DFT results

r²SCAN run on Rb_i in amorphous SiO₂, charge state +1, averaged over cells (remark: a learned potential made the glass) finished: QTAIM charge of Rb at the transition state of migration = 0.91 e, total magnetization at the diffusion saddle point = 0 μB, distance between Rb and the closest neighboring atom in the activated state of migration = 2.63 Å, strain energy of the amorphous host at the migration saddle point = 0.62 eV
r²SCAN run on interstitial Rb solute atom in hydrogen-containing amorphous silicon nitride (SiN:H, 20% H), charge state +1, ground-state site in each structural model, averaged over models (remark: the glass is a bond-switching model; the guest binds to a flaw of the glass in some cells) finished: Bader charge of Rb = 0.83 e, spin moment of the whole cell (N↑ − N↓) = 0 μB